mercury(II) iodide nitrate (#62); HSE06; calculated band gap E$_g$ 3.7 eV